Computed values

Compound, Symmetry, System, Method, Remark, Formation energy [eV]
Ba₄N₂HBr, R3̄m, "neutral H vacancy, 32 atoms per supercell, pure elements as reference", r2SCAN meta-GGA, -, 1.04
Si₆GeSn₅, Cm, "neutral Si vacancy (site 4 of 6), 36 atoms per supercell, pure elements as reference", vdW-DF3-opt1, doubtful: it includes the strain energy of another functional's geometry, 0.69
Sr₆SiSn₂, P31m, "neutral Sr vacancy (11-fold site), 27 atoms per supercell, pure elements as reference", HSE06 hybrid DFT, doubtful: it includes the strain energy of another functional's geometry, 1.93
Pb6SnSSe6, Cm, "neutral Pb vacancy (site 3 of 6), 42-atom cell, from the pure elements", HSE06 hybrid DFT, doubtful: it includes the strain energy of another functional's geometry, 2.13
In₃PtBa, P4/nmm, "neutral In vacancy (next to 4 Pt), 30 atoms per supercell, pure elements as reference", DFT (PBEsol), -, 2.25
Sc4HfNi5, P4/mmm, "neutral Sc-on-Hf antisite, 40-atom cell, from the pure elements", r²SCAN+SOC, doubtful: it includes the strain energy of another functional's geometry, -0.11
Co₂TaTi, P4/mmm, "neutral Ta vacancy, 32 atoms per supercell, pure elements as reference", r²SCAN+rVV10, -, 3.16
Pt₄Y₂Ge₃Si, P4̄m2, "neutral Si-on-Pt antisite (site 2 of 3), 30 atoms per supercell, pure elements as reference", r²SCAN+D3(BJ)-ATM, doubtful: it includes the strain energy of another functional's geometry, 1.14
SnPt2S2Se4, P3m1, "neutral S-on-Pt antisite (next to 6 Se), 36-atom cell, from the pure elements", r²SCAN+D3(BJ)-ATM, doubtful: it includes the strain energy of another functional's geometry, 2.37
TaSn2S2Se4, P3m1, "neutral Se-on-S antisite (next to 3 Sn), 36-atom cell, from the pure elements", rVV10, -, 0.32
GaSn₂CuO₄, C2/m, "neutral O vacancy (next to 1 Cu, 2 Ga and 1 Sn), 32 atoms per supercell, pure elements as reference", HSE06 hybrid DFT, doubtful: it includes the strain energy of another functional's geometry, 4.05
Bi₂Lu₂Cs₂S, I4/mmm, "neutral Bi vacancy, 35 atoms per supercell, pure elements as reference", rev-vdW-DF2, doubtful: it includes the strain energy of another functional's geometry, 2.38
RhTa₅, Cmmm, "neutral Ta vacancy (next to 8 Ta), Ta-rich environment, 36 atoms per supercell", HSE06 hybrid DFT, doubtful: it includes the strain energy of another functional's geometry, 2.91
In₇P₄Sb₃, P1, "neutral Sb-on-P antisite (site 4 of 4), 28 atoms per supercell, pure elements as reference", r²SCAN+SOC, doubtful: it includes the strain energy of another functional's geometry, 0.34
Al₃InP₃Sb, R3m, "neutral In vacancy, 32 atoms per supercell, pure elements as reference", MACE-MPA-0 (machine-learned potential), -, 2.74
LuH2O2Cl, P21/m, "neutral Cl vacancy, 24-atom cell, from the pure elements", r²SCAN+D3(BJ)-ATM, doubtful: it includes the strain energy of another functional's geometry, 4.92